Simulation summary

PBEsol gives VAu (space group P4/mmm, No. 123) a net magnetic moment μ of 0.00 μB/atom. r²SCAN predicts that LuVO3 (space group Pnma, No. 62) (P = 15 GPa) has a longest Lu–X distance (X = first-shell neighbor) of 2.571 angstrom and a volumetric change of -6.294 %. PBEsol predicts that HgCd2SnS4 (space group Cmmm, No. 65) has an electronic density of states near the Fermi level (within about 0.2 eV) of 0.225 states/eV per atom. MS1 gives CsCl-type MnPd (biaxial ε∥ = -1%, (111) plane) (remark: not the ground state) a calculated bandgap of 0.00 eV. When unstrained MnPd (P4/mmm) is measured, the band gap is 0 eV (metallic, no gap). PBEsol predicts that Ti2RuNi2Si5 (space group I4mm, No. 107) (I4mm ordered phase, 69% dissimilar pairs) has a polycrystalline P-wave velocity of 6.344 km s⁻¹, a shear sound speed (polycrystalline) of 2.852 km s⁻¹ and an elastic Debye temperature θD of 411.9 K. r²SCAN predicts that Ga5P2AsSb2 (space group I-4m2) has a B0 of 68 GPa. LDA (VWN) gives Sc3Rh2Pt (space group P4/mmm) (remark: doubtful: the k-mesh, or the interpolation on it, may be too coarse) an electronic density of states near the Fermi level (within about 0.2 eV) of 0.480 states/eV per atom. PET-MAD-S 1.6 (machine-learned potential) predicts that GeSe (space group Pmma, No. 51) (remark: doubtful: it includes the strain energy of another functional's geometry) has a formation energy per atom of -0.23 eV/atom. Experimentally, GeSe (Pnma) has a formation enthalpy of -50.3 kJ/mol, or -0.26066 eV/atom (298.15 K). PBEsol gives NiAs-type ScTe (space group P63/mmc) a B0 of 71 GPa. r²SCAN predicts that TaNb3C2N2 (space group P3m1, No. 156) has a unit cell dimension a of 3.001 angstrom, a c-axis length of 11.46 angstrom, a density of 9.507 g/cm^3 and a mean nearest-neighbor separation of 2.225 angstrom. PBEsol predicts that InAl4N2As3 (space group R3m, No. 160) has a formation energy per atom of -0.35 eV/atom. LDA gives MoZrN2 (space group P-6m2) (remark: doubtful) a mean Fermi velocity ⟨vF⟩ of 2.566 10⁵ m/s. BEEF-vdW gives ZrTi3V8N4 (space group I4mm, No. 107) an electronic density of states near the Fermi level (within about 0.4 eV) of 0.859 states/eV per atom. PBEsol gives WAu2 (space group P6/mmm, No. 191) an elastic Debye temperature θD of 245.0 K. r2SCAN+rVV10 predicts that VPt2SSe5 (space group P3m1) (spins alternating (0001) planes) has a net magnetic moment μ of 0.00 μB/atom. PBEsol+SOC gives TiCrIrZn (space group F-43m, No. 216) a net magnetic moment μ of 0.73 μB/atom. PBEsol predicts that NbMoCo (space group Cm, No. 8) (I4mm ordering) has an electronic density of states near the Fermi level (within about 0.4 eV) of 0.964 states/eV per atom. r²SCAN gives TaSiC2 (space group P3m1, No. 156) (biaxial ε∥ = +1.6%, (0001) plane) a strain perpendicular to the (0001) plane of -1.089 %. r²SCAN gives Ta2Nb3Au (space group Cmmm, No. 65) a B0 of 192 GPa. HSE06 predicts that SrPdCu4 (space group P-6m2) (+1.5% biaxial strain in the (0001) plane) has a calculated bandgap of 0.00 eV. r²SCAN gives Ca2RuCoSn4 (space group Amm2, No. 38) an average volume per atom of 21.7 A^3/atom. PET-OMat-S (machine-learned potential) gives RhAu8 (space group I4/mmm, No. 139) (uniaxially strained by +3% along [001]) an average volume per atom of 17.5 A^3/atom. r²SCAN predicts that Y2Co4Si3P (space group P4mm, No. 99) (magnetic ordering: ferromagnetic) (remark: doubtful) has an average volume per atom of 14.3 A^3/atom. HSE06 predicts that NbMoAuAl5 (space group Pmm2, No. 25) has an electronic density of states near the Fermi level (within about 0.2 eV) of 0.254 states/eV per atom. PBE0 predicts that RbBe4As2P (space group C2/m, No. 12) has a calculated bandgap of 1.29 eV. SCAN+rVV10 gives PtNi3 (space group I4/mmm, No. 139) (non-spin-polarized) an electronic density of states near the Fermi level (within about 0.4 eV) of 1.886 states/eV per atom. PBEsol predicts that BaSrScNbO6 (space group R3, No. 146) has a softest optical mode frequency at q = 0 (negative if unstable) of -33.84 cm-1, a direction-averaged optical dielectric constant of 5.124, a long-wavelength refractive index n∞ averaged over polarisation directions of 2.264 and a birefringence (ne − no) of -0.009. r²SCAN predicts that FePt3B4 (space group Pmm2, No. 25) (remark: doubtful: it includes the strain energy of another functional's geometry) has a formation energy per atom of 0.07 eV/atom. optPBE-vdW predicts that La2Ir3CuGa4 (space group P-4m2, No. 115) (biaxial ε∥ = +2%, (110) plane) has an electronic density of states near the Fermi level (within about 0.2 eV) of 0.702 states/eV per atom. HSE06 predicts that TaNbGe (space group P-62m, No. 189) has an electronic density of states near the Fermi level (within about 0.2 eV) of 0.742 states/eV per atom. PET-OMat-S (machine-learned potential) predicts that CoPt3 (space group P4/mmm, No. 123) has a B0 of 203 GPa. M08-SO gives Cu4UO5 (space group I4/m, No. 87) a calculated bandgap of 5.35 eV.